Q: What does r2SCAN with HSE06's shift give for a-Ag11Te89 (at.%) (remark: a learned potential made the glass)?
A: The index of refraction (n) for 1550 nm light is 5.546.

Q: What does r2SCAN with HSE06's shift give for a-Ge42As27Se31 (at.%) (remark: a learned potential made the glass)?
A: The index of refraction (n) for 1550 nm light is 4.058.